Within rev-vdW-DF2, the reaction Ti(N(CH3)2)3(Cp)* → Ti(N(CH3)2)3* + (Cp)* on N/Ti-terminated TiN(100) (remark: the saddle is mainly another motion than the bond's breaking) is found to have a Ti-C distance in the transition state (breaking bond) of 2.30 Å, a magnitude of the transition state's imaginary frequency (rigid slab) of 52 cm-1, a net Bader charge on the adsorbate in the transition state of -0.45 e and a zero-point correction to the forward barrier of -0.04 eV.